Calculated properties

At the r²SCAN-D4/SMD//B3LYP-D4 with no outer waters and a literature proton hydration energy level, the aqueous-phase conversion of [Au(SO4)(H2O)]⁻ to [Au(SO4)(OH)]²⁻ with release of H⁺ (ligand, in any protonation state: sulfate) (remark: the same calculation in ωB97M-V/SMD missed its lab check; the method's mean absolute error on like measurements is 4.0 log units) shows a −log₁₀ K_a (T = 25 °C) of 4.0. According to r²SCAN-D4/SMD//B3LYP-D4 with 12 explicit outer waters, [Au(HSO4)(H2O)3]2+ = [Au(SO4)(H2O)3]+ + H+ (aqueous) (ligand, in any protonation state: sulfate) (remark: the same calculation in ωB97M-V/SMD missed its lab check; the method's mean absolute error on like measurements is 2.6 log units) has a −log₁₀ K_a (T = 25 °C) of -9.0. According to r²SCAN-D4/SMD//B3LYP-D4 with 12 explicit outer waters, the deprotonation of [Au(C2HO4)(H2O)] to [Au(C2O4)(H2O)]⁻ and H⁺ in aqueous solution (ligand, in any protonation state: oxalate) (remark: the same calculation in ωB97M-V/SMD missed its lab check; the method's mean absolute error on like measurements is 2.6 log units) has a −log₁₀ K_a (T = 25 °C) of -0.7. According to ωB97M-V/SMD//B3LYP-D4 with no outer waters and a literature proton hydration energy, [Ni(C3H4N2)2(H2O)4]2+ = [Ni(C3H4N2)2(OH)(H2O)3]+ + H+ (aqueous) (ligand, in any protonation state: imidazole) (remark: this method missed its lab check; the method's mean absolute error on like measurements is 4.1 log units) has a −log₁₀ K_a (T = 25 °C) of 11.6 and a standard Gibbs energy of reaction (Δ_rG°) at 25 °C of 66.4 kJ mol⁻¹.